DFT results

Q: What does r2SCAN+U, Reuss's bound at 300 K give for Ba3NiTa2O9 (barium nickel tantalate) (space group P-3m1, #164)?
A: The B_Reuss at 300 K at the r2SCAN+U level is 146.6 GPa.

Q: What does G0W0 from r2SCAN (with r2SCAN's spin-orbit coupling added) give for NbCsN2 (space group Fd-3m, #227)?
A: The smallest direct bandgap in single-shot GW (G₀W₀) with spin–orbit effects is 2.68 eV and the computed offset of the smallest direct gap above the band gap in G0W0 with SOC is 0.00 eV.